First-principles data

potassium strontium protactinium oxide (K2SrPa2O7) (I4/mmm) / DFT (r2SCAN) / nearest neighbours (Pa–O): 2.02 Å / nearest neighbours (K–O): 2.61 Å / nearest neighbours (Sr–O): 2.88 Å
bismuth iron chromium oxide (BiFeCr2O8) (C2/m) / r2SCAN+U / nearest neighbours (Cr–O): 1.81 Å / nearest neighbours (Fe–O): 1.97 Å / nearest neighbours (Bi–O): 2.08 Å
palladium platinum germanide (Pd4Pt5Ge4) (I4/m) / DFT (r2SCAN) / nearest neighbours (Pd–Ge): 2.47 Å / nearest neighbours (Pt–Ge): 2.55 Å
V2P2O7 (C2/m) / r2SCAN+U / nearest neighbours (P–O): 1.52 Å / nearest neighbours (V–O): 2.11 Å